First-principles data

compound  space group  theory  result
tetragonal YbZnGaAl2  I4mm  r2SCAN  abs(C_Q) for Ga 9.08 MHz; highest Ga NQR frequency 4.54 MHz; V_zz at the Al nucleus -1.30 ×10²¹ V/m²; (V_xx − V_yy)/V_zz at the Al site 0.39; abs(C_Q) for Al 4.62 MHz; highest Al NQR frequency 1.35 MHz
tetragonal CaInSn2  P4/mmm  r2SCAN  abs(C_Q) for In 79.1 MHz; highest In NQR frequency 13.2 MHz; V_zz at the Sn nucleus 14.9 ×10²¹ V/m²; (V_xx − V_yy)/V_zz at the Sn site 0.40
Co2AsTe2  P63/mmc  r2SCAN+rVV10  abs(C_Q) for As 75.1 MHz; highest As NQR frequency 37.5 MHz; V_zz at the Te nucleus -9.81 ×10²¹ V/m²; (V_xx − V_yy)/V_zz at the Te site 0.00
orthorhombic TaVB  Pnma  r2SCAN  abs(C_Q) for V 1.63 MHz; highest V NQR frequency 0.344 MHz; V_zz at the B nucleus -0.30 ×10²¹ V/m²; (V_xx − V_yy)/V_zz at the B site 0.49; abs(C_Q) for B 0.298 MHz; highest B NQR frequency 0.155 MHz